First-principles data

DFT (LDA) predicts that FePt2Ni (space group P4/mmm, tetragonal) has a net magnetization of 1.1 Bohr magnetons per atom.
DFT-PBE predicts that MnBr2 (space group C2/m, monoclinic) has a net magnetization of 0.0 Bohr magnetons per atom.
DFT-r2SCAN gives Ca3ScCoO6 (space group R-3c, rhombohedral) a net magnetization of 0.0 Bohr magnetons per atom.
DFT (LDA) gives VCuI2F (space group P2/m) (on the lattice of VCuBr2F) a net magnetization of 0.0 Bohr magnetons per atom.
revPBE gives FePt9 (space group P-6m2, hexagonal) a net magnetization of 0.4 Bohr magnetons per atom.
DFT-PBE predicts that hcp Co (space group P6_3/mmc, hexagonal) has a net magnetization of 1.6 Bohr magnetons per atom. Experiment gives it a saturation moment per atom of 1.72 μB (bulk).
DFT-PBEsol predicts that Ca3TiCAs2 (space group P-6m2) (at 2 GPa) (remark: not the ground state) has a net magnetization of 0.2 Bohr magnetons per atom.
r2SCAN+rVV10 gives FePtPdNi (space group P2/m, monoclinic) (uniaxial strain ∥ [100]: +3%) a net magnetization of 1.2 Bohr magnetons per atom.
DFT-PBE gives V6Co7Ge16 (space group Fm-3m) a net magnetization of 0.3 Bohr magnetons per atom.
DFT-PBE predicts that MoFeSn (space group P6_3/mmc, hexagonal) has a net magnetization of 0.0 Bohr magnetons per atom.
DFT (LDA) predicts that MnRuPtCo (space group P4mm, tetragonal) (remark: not the ground state) has a net magnetization of 1.1 Bohr magnetons per atom.
DFT-r2SCAN predicts that Mn5SbO8 (space group R-3m) has a net magnetization of 0.3 Bohr magnetons per atom.
vdW-DF-cx gives RhCo (space group R-3m) a net magnetization of 0.0 Bohr magnetons per atom.
PBE+U predicts that K3Ni2O4 (space group Cmcm, orthorhombic) has a net magnetization of 0.0 Bohr magnetons per atom.
DFT-PBE gives GdYBi2 (space group R-3m, rhombohedral) a net magnetization of 1.7 Bohr magnetons per atom.
DFT-PBE gives CoPt2Ni (space group Cmmm, orthorhombic) (ε_biax = +1.5% in the (100) plane, all other strains zero) (remark: not the ground state) a net magnetization of 0.0 Bohr magnetons per atom.
DFT-r2SCAN gives PbCr2SnO6 (space group P4mm, tetragonal) a net magnetization of 0.4 Bohr magnetons per atom.
DFT-PBEsol predicts that CrN (space group I4/mmm, tetragonal) (uniaxial strain ∥ [110]: -2.4%) has a net magnetization of 0.0 Bohr magnetons per atom.
BLYP predicts that VTaO2Se2 (space group Cmmm) has a net magnetization of 0.0 Bohr magnetons per atom.
rev-vdW-DF2 predicts that BiFeO3 (space group P4mm) (+1% biaxial strain in the (001) plane) has a net magnetization of 0.0 Bohr magnetons per atom. When BiFeO3 (perovskite) is measured, the saturation moment per atom is 0.01 μB (in a saturating field, 5 K, weak ferromagnetism of canted antiferromagnet, epitaxial film, SQUID magnetometry).
LDA+U gives MnCl2 (space group P-3m1) (on the lattice of TiCl2) a net magnetization of 1.7 Bohr magnetons per atom.
DFT-PBE predicts that Ca8ZnCuO10 (space group R-3m, rhombohedral) has a net magnetization of 0.1 Bohr magnetons per atom.
DFT-r2SCAN predicts that CoNiO2 (space group P2/m, monoclinic) has a net magnetization of 0.0 Bohr magnetons per atom.
WC gives HgMnTe2 (space group P-4m2) (remark: not the ground state) a net magnetization of 1.2 Bohr magnetons per atom.